Calculated properties

Calculations on the bcc Mo(001)/C/bcc Mo(001) junction with 6.7 C atoms per nm² (listed in order from bottom to top, close-packed rows aligned in plane) with PBEsol + Landauer transport (remark: the same calculation in r2SCAN missed its lab check on sharp joins of pure metals; an idealized interface) yield an area-normalized resistance of 0.906 fΩ m², an average electron reflection coefficient of 53.6 % and a specific Landauer conductance (per unit area) of 0.5914 ×10¹⁵ S/m².